We ran DFT-HSE06 on V_Si near the SiO2/4H-SiC(1-100) interface (in 4H-SiC, 5.6 Å from interface 2, site coordinated by 4 C) (remark: one site in one model; one charge is only metastable; this method missed its lab check) and found that its -3/-4 trap level above the valence band edge of 4H-SiC is 3.35 eV, its E_CBM − ε(-3/-4) in 4H-SiC is -0.22 eV, its trap energy ET − EV for the -3/-4 transition, with respect to the a-SiO2 valence band is 5.84 eV and its EC − Et (-3/-4, a-SiO2) is 1.63 eV.